Calculated properties

According to HSE06, a manganese dopant on a hafnium site (Mn_Hf) in monoclinic HfO2 in #14 (remark: this charge state isn't settled) has a distance from the Mn atom to its nearest neighbour, O (charge +3) of 1.80 Å, a displacement of the Mn atom from the lattice site (charge +3) of 0.42 Å, a distance from the Mn atom to its nearest neighbour, O (charge +1) of 1.83 Å, a displacement of the Mn atom from the lattice site (charge +1) of 0.30 Å, a distance from the Mn atom to its nearest neighbour, O (charge 0) of 1.83 Å and a displacement of the Mn atom from the lattice site (charge 0) of 0.28 Å. According to r2SCAN, a manganese interstitial (Mn_i) in ZnInGaO4 in #160 has a distance from the Mn atom to its nearest neighbour, O (charge +2) of 2.08 Å. At the DD-RSH-CAM level, a manganese interstitial (Mn_i) in ferroelectric orthorhombic ZrO2 (remark: this charge state isn't settled) shows a distance from the Mn atom to its nearest neighbour, O (charge +5) of 1.84 Å, a distance from the Mn atom to its nearest neighbour, O (charge +4) of 1.84 Å, a distance from the Mn atom to its nearest neighbour, O (charge +3) of 1.86 Å, a distance from the Mn atom to its nearest neighbour, O (charge +2) of 1.96 Å, a distance from the Mn atom to its nearest neighbour, O (charge +1) of 1.98 Å and a distance from the Mn atom to its nearest neighbour, O (charge 0) of 1.96 Å. According to HSE06, a manganese dopant on a silicon site (Mn_Si) in sinoite (Si2ON2) has a distance from the Mn atom to its nearest neighbour, O (charge +1) of 1.68 Å, a displacement of the Mn atom from the lattice site (charge +1) of 0.06 Å, a distance from the Mn atom to its nearest neighbour, O (charge 0) of 1.77 Å, a displacement of the Mn atom from the lattice site (charge 0) of 0.13 Å, a distance from the Mn atom to its nearest neighbour, O (charge -1) of 1.81 Å and a displacement of the Mn atom from the lattice site (charge -1) of 0.20 Å. At the HSE06 level, Mn on Mg's site in MgO in Fm-3m (remark: this charge state isn't settled) shows a distance from the Mn atom to its nearest neighbour, O (charge +2) of 1.93 Å, a displacement of the Mn atom from the lattice site (charge +2) of 0.00 Å, a distance from the Mn atom to its nearest neighbour, O (charge +1) of 1.94 Å and a displacement of the Mn atom from the lattice site (charge +1) of 0.00 Å. According to DD-RSH-CAM, a manganese dopant on a copper site (Mn_Cu) in cuprite Cu2O (remark: this charge state isn't settled) has a distance from the Mn atom to its nearest neighbour, O (charge +2) of 1.91 Å, a displacement of the Mn atom from the lattice site (charge +2) of 0.02 Å, a distance from the Mn atom to its nearest neighbour, O (charge +1) of 1.91 Å, a displacement of the Mn atom from the lattice site (charge +1) of 0.00 Å, a distance from the Mn atom to its nearest neighbour, O (charge 0) of 1.92 Å and a displacement of the Mn atom from the lattice site (charge 0) of 0.00 Å. At the r2SCAN level, Mn on Zn's site in wurtzite ZnO in P63mc shows a distance from the Mn atom to its nearest neighbour, O (charge 0) of 2.03 Å and a displacement of the Mn atom from the lattice site (charge 0) of 0.01 Å.